Simulation summary

Within r2SCAN+rVV10, PdThTe2 (P3m1) is found to have an enthalpy of formation of -1.08 eV per atom. The (12-35) surface of Ra4SrZr5O15 (R-3m) was studied in DFT (r2SCAN), where its surface energy γ equals 1.42 J/m2. Within DFT (r2SCAN), LiMgPt2Al2 (10-13) (P-3m1) is found to have a surface energy γ of 1.35 J/m2. Ag4Cd3Sn (100) (Pmma) was studied in RPA, on RPBE's structures (remark: relaxed again to a volume 9% larger than its try's), where its CO adsorption energy (RPA) equals -0.04 eV. HfNi6Si4 (01-12) (R-3m) was studied in DFT (r2SCAN) (remark: on (01−12), N next to Si, H to Hf and Ni), where its r2SCAN energy of NH3 fragments coadsorbed on neighboring sites equals -0.87 eV. Within DFT (r2SCAN), ZrNiSi2 (Cmcm) is found to have a volume per atom of 14.5 Å3/atom. Within DFT (r2SCAN), ReFeSi (P3m1) is found to have a magnetization M of 0.00 μ_B/atom. Within r2SCAN+rVV10, CaGdMg2 (331) (Fm-3m) is found to have a work function φ of 3.23 eV. AlB31N32 (Imm2) was studied in HSE06+D3, where its volume per atom equals 8.9 Å3/atom. Ag2TeSe3 (Cc) was studied in r2SCAN+rVV10, where its modulus of elasticity in shear equals 18 GPa and its elastic modulus equals 43 GPa. Within r2SCAN+rVV10, BiRhTe (P2_13) is found to have a ρ_calc of 10.42 g cm⁻³, an energy relative to the most stable decomposition products of -79 meV atom⁻¹ and a crystal binding energy relative to isolated atoms of 4.03 eV per atom. In experiments on BiRhTe (pyrite type), the density is 10.61 g/cm³ (298 K, X-ray density). UAlGe2 (P4/mmm) was studied in DFT (r2SCAN), where its largest local moment equals 1.88 μB, its saturation magnetic polarisation Js equals 0.00 T, its modulus of the electron spin polarization P(EF) equals 0.00 % and its energetic preference for ferromagnetism over the lowest-lying alternative ordering equals -85 meV per magnetic atom. defect chalcopyrite ZnGa2Se4 (I-4) was studied in hybrid DFT (HSE06), where its computed energy gap equals 2.49 eV. When it is measured, the band gap is 2.2 eV (defect chalcopyrite, 298 K, approximate). Sr5Si2P (I4/mcm) was studied in hybrid DFT (HSE06), where its computed energy gap equals 0.00 eV. Within RPBE, Rb3AuSi4 (010) (Pmmn) (remark: relaxed again to a volume 9% larger than its try's) is found to have a CO adsorption energy (RPBE) of -0.26 eV. Within DFT (r2SCAN), HgBeSi2N4 (I-4) is found to have a volume per atom of 10.3 Å3/atom.